DFT results

compound  space group  case  method  remark  result
one Cl atom on free-standing monolayer h-BN with a single B vacancy whose 3 rim atoms are replaced by O  -  at the transition state for passing through  r2SCAN+rVV10  bonds of the sheet break open; within the noise  harmonic wavenumber of the guest with the sheet held still (3rd highest mode) 38 cm-1
one carbon atom introduced into the amorphous Ti₄₇N₃₃O₂₀ structure  -  in one cell, at the most stable site, with nearby atoms Ti 2.04, Ti 2.08, Ti 2.11, Ti 2.13, Ti 2.18, Ti 2.29 Å away  DFT-r2SCAN  a most stable site has a host atom moved to another place, and a lower one may have been missed; a learned potential made the glass  Bader charge of C -1.86 e; rough partial volume of C -7.7 Å³; change in the cell's magnetic moment on adding C 0.02 μB; largest displacement of a host atom (one of O) 4.26 Å
cubic BAs  F-43m  Ti on B's site, net spin 0 μB at charge +1 and 1 μB at charge 0, in a metastable form at charge 0  DFT-HSE06  it has rearranged away from the named sites; such values missed their lab check  emission width at 0 K (electron capture at charge +1) 0.08 eV; emission width at 0 K (hole capture at charge 0) 0.13 eV
Ti/Ni(111) (single adatom, 1.5% biaxial tensile strain)  -  -  transition-state theory on r2SCAN+rVV10 with RPBE's prefactor  not checked against measurements  rate per path of hopping in the easiest direction (25 °C) 1.6e+10 s⁻¹; rate per path of hopping in the easiest direction (100 °C) 4.5e+10 s⁻¹